| crystal | system | theory | shortest Ar-Mo distance from the solute [Å] | Bader charge of the Ar solute [e] | Voronoi volume of the Ar solute [Å³] |
|---|---|---|---|---|---|
| Ar at the Mo Σ3 (112) symmetric tilt GB with [1-10] tilt axis (bcc) | most stable site, one solute atom per 0.73 nm² | DFT-r2SCAN | 2.48 | -0.28 | 17.0 |